Within r2SCAN meta-GGA, LaO2 (P-1) is found to have a lowest optical phonon frequency at Γ (imaginary shown as negative) of 64.44 cm⁻¹.
Within GGA-PBEsol, TiW2C2 (#71) is found to have a lowest optical phonon frequency at Γ (imaginary shown as negative) of 159.5 cm⁻¹.
Within GGA-PBEsol, Ag2CdPbS2Se2 (#42) (+3.6% [100]/[010] shear strain) is found to have a lowest optical phonon frequency at Γ (imaginary shown as negative) of 30.84 cm⁻¹.
Within r²SCAN+D3(BJ), ZnN2F2 (#12) (pressurized to 0.5 GPa) is found to have a lowest optical phonon frequency at Γ (imaginary shown as negative) of 63.20 cm⁻¹.
PdPbF6 (R-3) was studied in r2SCAN meta-GGA, where its lowest optical phonon frequency at Γ (imaginary shown as negative) equals 86.95 cm⁻¹, its mean electronic dielectric constant ε∞ equals 3.507 and its zero-frequency electronic refractive index (directional average) equals 1.873.
Within optB88-vdW, L11 PtPd (R-3m) is found to have a lowest optical phonon frequency at Γ (imaginary shown as negative) of 98.09 cm⁻¹.
Within MACE-MPA-0 (machine-learned potential), SrMg2Au (Cmcm) is found to have a lowest optical phonon frequency at Γ (imaginary shown as negative) of 46.65 cm⁻¹.
CaPdO3 (#148) was studied in r2SCAN meta-GGA, where its lowest optical phonon frequency at Γ (imaginary shown as negative) equals 202.8 cm⁻¹, its average lattice thermal conductivity at 300 K equals 10.14 W/m-K, its 300 K lattice thermal conductivity (LTC) transverse to the c axis equals 11.21 W/m-K, its c-axis lattice thermal conductivity at 300 K equals 7.983 W/m-K and its lattice thermal conductivity (κxx + κyy + κzz)/3 at 300 K with one isotope per element equals 10.23 W/m-K.